Computed values

orthorhombic CdSnSCl2 [Cmcm], two-dimensional structure, 1 layer
functional: HSE12s
calculated band gap E_g: 3.88 eV
observed: bulk CdSnSCl2 (orthorhombic): band gap = 2.87 eV